Simulation summary

Formula	Case	Functional	Distance from the Hf atom to its nearest neighbour, Te (charge +1) [Å]	Displacement of the Hf atom from the lattice site (charge +1) [Å]
tellurobismuthite (bismuth telluride)	Hf on the Bi site (Hf(Bi))	HSE06	2.90	0.24